Computed values

vdW-DF predicts that lead substituting for indium (next to 4 P) in In2Ga2P3As (space group Cm, monoclinic) (1 in 8) (remark: doubtful: it includes the strain energy of another functional's geometry) has a substitution energy E_sub of 1.38 eV.

DFT-PBEsol gives sulfur substituting for oxygen in A-site-ordered perovskite LaRu4Cu3O12 (1 in 24) a substitution energy E_sub of 2.21 eV.

SevenNet-0 (machine-learned potential) gives ruthenium substituting for cobalt (next to 8 Si) in MoCo3Si5 (space group I-4m2, tetragonal) (1 in 12) a substitution energy E_sub of 0.67 eV.

DFT-PBEsol predicts that lead substituting for indium in MgLaZn2In (space group I-4m2, tetragonal) (1 in 5) has a substitution energy E_sub of 0.07 eV.